First-principles data

Ta(NMe2)5 adsorbed on bare amorphous InGaZnO4, coverage 0.86 per nm², reacted: split into TaC8H24N4 (on Ga and O) and C2H6N (on Ga), 1 Ta-N bond opened by RPBE-D3//r²SCAN+rVV10 (remark: not checked against measurements; one small patch, and a learned potential made the glass; other products may be lower) -> E_ads for reactive adsorption from the gas phase (negative if exothermic) -3.10 eV
alpha-quartz SiO2, N-Al pair (N_{O}–Al_{Si}), charge 0, spin 1, about C1 symmetry, nucleus: O with 2 Si at 1.59 to 1.63 Å, 2.72 Å from the atom with the most spin by r²SCAN on HSE06 geometries (remark: in a test radical the isotropic part was over 25% off the all-electron value) -> ¹⁷O isotropic hyperfine coupling constant -3.02 MHz, electron–nuclear dipolar coupling constant T for ¹⁷O (A∥ = A_iso + 2T) -1.25 MHz